Simulation summary

Crystal & Space group & System & Method & Remark & Total-energy difference E − E(ordered C222) [meV per atom] \\
\hline
Au2PdNi3Ta2 & Ibam & 25% unlike-species pairs, Ibam ordering & DFT-LDA & doubtful: it includes the strain energy of another functional's geometry & -36.84 \\